First-principles data

According to DFT-PBEsol, the band of the Si-O stretch of OH bonded to Si (mixed with the bend of OH bonded to Si; motion of the slab's own bonds; the higher in wavenumber of 2 such; 2 modes per cell) at the reacting site after the step O-SiMe3* + AlMe2(OiPr) → O-AlMe(OiPr)* + SiMe4 (earlier: SiMe3(NMe2) binds at O-H and loses NMe2 as HNMe2) on hydroxylated α-cristobalite SiO<sub>2</sub>(101) (single silanols, 4.9 OH/nm²) (lateral cell size 1.6 nm²) (remark: not checked against measurements; the product may have lower forms) has an infrared intensity (per cell, field normal to the surface) of 91 km/mol.